DFT results

formula & symmetry & system & method & result \\
\hline
ZrPtPdZn & F-43m & - & HSE03 & mean density of states in a window of roughly ±0.2 eV centred on EF 0.499 states/eV per atom; avg. Fermi velocity vF 5.950 10⁵ m/s \\
Y5RuAl4 & P4/mmm & on the lattice of Sc5RuAl4 & MS-PBEl & mean density of states in a window of roughly ±0.2 eV centred on EF 0.253 states/eV per atom \\
WV2C2 & R-3m & - & DFT (PBEsol) & mean density of states in a window of roughly ±0.2 eV centred on EF 0.720 states/eV per atom; polycrystalline shear modulus in the Voigt-Reuss-Hill approximation 142.4 GPa; modulus of elasticity (Hill average) 362.8 GPa; elastic stiffness constant C11 507.3 GPa; elastic stiffness constant C12 127.5 GPa; elastic stiffness constant C13 174.9 GPa \\
Zr4AlN3 & Pm-3m & - & TM & mean density of states in a window of roughly ±0.2 eV centred on EF 0.360 states/eV per atom \\